1. dissociative electron ionisation of an isolated RuH(PF₃)₂ molecule into RuH(PF₃)⁺, neutral PF₃ and 2 outgoing electrons: B2GP-PLYP-D3(BJ)//ωB97X-D3(BJ) (remark: not checked against measurements) thermochemical threshold at 0 K 9.73 eV
2. NiAl [Pm-3m], Mo on Ni's site at the antiphase boundary on (110), with a shift of 1/2[1-11], after sliding sideways from the ideal structure: DFT (r2SCAN) Bader charge on Mo at the site closest to the fault plane -2.15 e, nearest-neighbor distance of Mo on the site nearest the fault plane 2.53 Å, molybdenum Bader net charge away from the fault (bulk-like site) -2.79 e, distance between Mo and its closest neighboring atom, far from the fault 2.539 Å, relaxation volume far from the fault 8.1 Å³
3. initially clean Cu(100) after adsorption of 3.9 N atoms per nm², removal of one surface atom as Cu(g), 1.01 nm² cell: rev-vdW-DF2//r2SCAN+rVV10 (remark: not checked against measurements; an upper bound) ΔE_rem (minimum over sites found, any ligands supplied by the surface) 4.19 eV
4. gas-phase dissociative electron attachment e⁻ + MoCl3(OiPr) → MoCl2(OiPr) + Cl⁻: r2SCAN-D4//ωB97X-D3(BJ) (remark: not checked against measurements) thermochemical threshold at 0 K 0.06 eV
5. clean (100) surface of TiN, surface Ti atom (bonded to 5 N, and to Cl of the adsorbate; level with the adsorbate-free surface's top heavy atom) beside the adsorbed product of the step SiMe3Cl → SiMe3* + Cl*, coverage 0.86 per nm²: r2SCAN+rVV10 (remark: the product may have lower forms) shortest Ti–N bond 2.10 Å, max. Ti-N bond distance 2.17 Å, Ti(surface)-Cl(adsorbate) bond distance 2.39 Å
6. gas-phase dissociative ionization e⁻ + RuCpH(CO)2 → RuH(CO)2 + Cp⁺ + 2 e⁻: r2SCAN-D4//ωB97X-D3(BJ) (remark: not checked against measurements) thermochemical threshold at 0 K 12.68 eV
7. scission of surface-bound CHCHCHCO into surface-bound CHCHCH and CO on Rh(211): r2SCAN+rVV10//rev-vdW-DF2 (remark: the same calculation in rev-vdW-DF2 missed its lab check; the slab's lower magnetic state isn't used) energy barrier for the surface reaction from the adsorbed initial state 0.68 eV
8. amorphous Al2O3 with 7.2 OH per nm², reaction C11H19O2* + H* → Hthd at a full inhibitor layer of 2,2,6,6-tetramethyl-3,5-heptanedione (enol) (bound by Hthd + OH* → C11H19O2* + H2O; 1.8 per nm²), 1.11 nm² cell: transition-state theory on ωB97M-V//r2SCAN+rVV10 (remark: r2SCAN+rVV10 missed its lab check on layers' densities and losses; crowded by its periodic images; one patch of a glass that a learned potential made; the slab has a lower form) log10 of net reaction events per site per second at 150 °C, disregarding competing reactions -16.2, log10 of net reaction events per site per second at 250 °C, disregarding competing reactions -9.5, log10 of net reaction events per site per second at 350 °C, disregarding competing reactions -5.0, log10 of net reaction events per site per second at 450 °C, disregarding competing reactions -1.8